We ran LAK on r2SCAN geometries on an O atom (bonded to 1 Ga and 2 Zn at 1.81 to 1.98 Å) in low-density amorphous structure of InGaZnO4 at 5.24 grams per cubic centimetre (defect-free, quenched sample 6) (remark: such values missed their lab check; a learned potential made the glass) and found that its ¹⁷O NMR quadrupolar coupling parameter C_Q is 4.89 MHz.
We ran HSE06 on r2SCAN geometries on an O atom (bonded to 2 In and 2 Zn; 3.83 Å from the defect) at interstitial H (charge +1; as a hydroxyl; nearest metals In at 2.5 Å, Zn at 2.6 Å, In at 2.8 Å, In at 2.8 Å and Zn at 2.8 Å) in amorphous In-Ga-Zn oxide (In:Ga:Zn = 3:1:1) (remark: such values missed their lab check; a learned potential made the glass; includes a lasting rearrangement of the glass) and found that its ¹⁷O NMR quadrupolar coupling parameter C_Q is 2.88 MHz.